First-principles data

formula; space group; case; experiment; theory; result
ordered SnS0.25Se0.75; Pmmm, orthorhombic; -; -; r2SCAN; "ρ_calc 5.805 g/cm3; average distance from each atom to its closest neighbor 2.965 Å; lattice parameter along the a axis 4.219 Å; b 5.976 Å; unit-cell edge length c 8.440 Å; average of the 6 shortest interatomic distances from the Sn site 2.985 Å"
Pb2HfSnO6; Fm-3m; -; -; PBE; "ρ_calc 9.482 g/cm3; average distance from each atom to its closest neighbor 2.237 Å; lattice parameter along the a axis 8.271 Å; average of the 6 shortest interatomic distances from the Hf site 2.071 Å"
stannite Cu2ZnGeS4; I-42m; -; density 4.354 g/cm³ (stannite, 300 K, X-ray), a = 5.342, c = 10.513 Å (stannite, 300 K); r2SCAN; "ρ_calc 4.411 g/cm3; average distance from each atom to its closest neighbor 2.273 Å; lattice parameter along the a axis 5.279 Å; unit-cell edge length c 10.63 Å; average of the 4 shortest interatomic distances from the S site 2.291 Å"
SnSi5; P3m1, trigonal; -; -; PBEsol; "ρ_calc 3.233 g/cm3; average distance from each atom to its closest neighbor 2.384 Å; lattice parameter along the a axis 3.966 Å; unit-cell edge length c 9.769 Å; average of the 4 shortest interatomic distances from the Sn site 2.527 Å"
CoFeMn; I4mm, tetragonal; -2% [100] uniaxial strain; -; PBEsol; "ρ_calc 8.547 g/cm3; average distance from each atom to its closest neighbor 2.413 Å; d_min(Co–first shell) 2.406 Å; maximum first-shell Co–neighbour separation r_max 2.428 Å; mean ε_trans 0.721 %"
Sn2ZrPb3O9; Pmm2, orthorhombic; -; -; PBE; "ρ_calc 8.346 g/cm3; average distance from each atom to its closest neighbor 2.154 Å; lattice parameter along the a axis 4.151 Å; b 12.40 Å; unit-cell edge length c 4.231 Å; average of the 5 shortest interatomic distances from the Sn site 2.071 Å"
SnTi2S6; P-3m1; -; -; PBE+D3(BJ); "ρ_calc 3.805 g/cm3; average distance from each atom to its closest neighbor 2.469 Å; lattice parameter along the a axis 3.481 Å; unit-cell edge length c 16.92 Å; average of the 6 shortest interatomic distances from the Ti site 2.437 Å"
KNaSb2O6; R3; -; -; PBE; "ρ_calc 4.378 g/cm3; average distance from each atom to its closest neighbor 2.115 Å; lattice parameter along the a axis 5.452 Å; unit-cell edge length c 17.75 Å"